Calculated properties

Compound	Space group	Functional	Upper limit of the phonon spectrum [cm-1]	Maximum ωLO(Γ) [cm-1]	First moment of the normalized phonon density of states [cm-1]	Debye characteristic temperature from the first moment of the phonon spectrum [K]	Width of the largest phonon bandgap [cm-1]	Phonon zero-point energy EZP [meV per atom]
CrNb₃(PO₄)₆	R3	r²SCAN+U	1296	1296	509	976	241	94.6